1. AlIrAgCu in P3m1, No. 156: DFT (PBEsol) mass density 11.45 g/cm^3, mean nearest-neighbour distance 2.563 Å, a-axis lattice constant 2.785 Å, unit-cell edge length c 8.437 Å, mean Al-site bond distance (CN = 12) 2.652 Å
2. Cs<sub>3</sub>Bi in Fm-3m, No. 225: PBE+D3 mean atomic volume 53.1 Å^3/atom